Computed values

## hafnium pyroarsenate [P21, monoclinic]
r²SCAN results
net moment: 0.0 μB per atom

## AuRh2La4 [I-42d, tetragonal]
r²SCAN+rVV10 results
shear modulus: 13 GPa
Young's modulus: 36 GPa

## cubic rubidium tantalate
r²SCAN, harmonic results
lowest optical phonon at Γ (negative if imaginary) by r2SCAN: -134 cm⁻¹
highest phonon at Γ without the LO shift by r2SCAN: 487 cm⁻¹
lowest phonon among the waves that double the cell (negative if imaginary) by r2SCAN: -79 cm⁻¹
most imaginary phonon (negative, or 0 if there is none) by r2SCAN: -134 cm⁻¹
top of the phonon spectrum by r2SCAN: 876 cm⁻¹

## zinc fluoride [I-42d, tetragonal]
r²SCAN results
theoretical band gap: 4.9 eV
observed: ZnF2 (P42/mnm): band gap = 7.0 eV

## Y3La4BaSb3Te5 [P4/mmm, tetragonal]
r²SCAN+rVV10 results
energy of formation: -1.6 eV per atom

## SnCuSc [P63mc, hexagonal]
HSE results
theoretical band gap: 0.0 eV

## CrBa2S4 [Pnma, orthorhombic]
r²SCAN results
density: 4.04 g/cm³
energy above competing phases: 29 meV/atom
cohesive energy: 4.53 eV/atom

## Ac2KSbTe2 (0001) surface [P-3m1, trigonal]
r²SCAN+rVV10 results
ionization potential: 2.5 eV

## Co4CsGe3 [P4/mmm, tetragonal]
r²SCAN+rVV10 results
net moment: 0.0 μB per atom

## Sn2Ge3O8 [R-3m]
HSEsol results
energy of formation: -1.6 eV per atom

## AlAuCu [I4mm, tetragonal]
DFT-LDA results
density: 11.52 g/cm³
energy above competing phases: 11 meV/atom
states at Fermi level: 0.26 per eV per atom

## Ba2ZrTiS6 [Pc]
r²SCAN+rVV10 results
net moment: 0.0 μB per atom